DFT results

HSE06 hybrid DFT gives Ag3InSn2 [P6/mmm] a density of states N(E) averaged over approximately E<sub>F</sub> ± 0.2 eV of 0.288 states/eV per atom. OFR2 predicts that Cu4Si [I4/m] (+0.5% uniaxial strain along [110]) has a density of states N(E) averaged over approximately E<sub>F</sub> ± 0.2 eV of 0.257 states/eV per atom. SCAN gives Si4CSn3 [Pmm2] (-2% biaxial strain in the (001) plane) a density of states N(E) averaged over approximately E<sub>F</sub> ± 0.2 eV of 0.123 states/eV per atom. WC predicts that HfTiZr<sub>4</sub>Si<sub>4</sub> [P4/m] has a density of states N(E) averaged over approximately E<sub>F</sub> ± 0.2 eV of 0.900 states/eV per atom. DFT (PBEsol) gives Fe<sub>7</sub>Pt [Cmmm] (+2% (010) biaxial strain) a density of states N(E) averaged over approximately E<sub>F</sub> ± 0.2 eV of 0.992 states/eV per atom, a DOS spin polarization near E<sub>F</sub> of 10.98 %, a maximum local spin moment of 2.625 Bohr magnetons and an average in-plane stress (tensile positive) of 6.884 GPa. SOGGA11 predicts that YScTi<sub>4</sub>Co<sub>2</sub> [Pm] (remark: doubtful: the average over energy may be far from the value at the Fermi level itself, and can even change the other way) has a density of states N(E) averaged over approximately E<sub>F</sub> ± 0.2 eV of 1.307 states/eV per atom. r2SCAN+SOC gives Rh<sub>2</sub>In<sub>2</sub>Sn [P-3m1] a density of states N(E) averaged over approximately E<sub>F</sub> ± 0.2 eV of 0.414 states/eV per atom. r2SCAN meta-GGA gives Mo<sub>4</sub>Cu<sub>3</sub> [Fmmm] (under uniaxial strain of +3.6% in the [001] direction) a density of states N(E) averaged over approximately E<sub>F</sub> ± 0.2 eV of 0.628 states/eV per atom, a strain-induced change in total energy of 7.769 meV per atom and a uniaxial tensile stress (negative in compression) of 4.961 GPa. TPSS gives nickel germanide [P2<sub>1</sub>3] (remark: doubtful: the average over energy may be far from the value at the Fermi level itself, and can even change the other way) a density of states N(E) averaged over approximately E<sub>F</sub> ± 0.2 eV of 0.405 states/eV per atom. r2SCAN meta-GGA gives Nb7Ni [I4/mmm] a density of states N(E) averaged over approximately E<sub>F</sub> ± 0.2 eV of 0.828 states/eV per atom. HSE06 hybrid DFT predicts that In<sub>3</sub>As<sub>2</sub>Sb [P-3m1] has a density of states N(E) averaged over approximately E<sub>F</sub> ± 0.2 eV of 0.353 states/eV per atom. r2SCAN meta-GGA gives LuMn<sub>2</sub>Sn<sub>2</sub> [I4/mmm] (-4.5% biaxial strain in (100), no Poisson relaxation) (remark: not the ground state) a density of states N(E) averaged over approximately E<sub>F</sub> ± 0.2 eV of 0.687 states/eV per atom, a DOS spin polarization near E<sub>F</sub> of 0.98 % and a maximum local spin moment of 3.430 Bohr magnetons.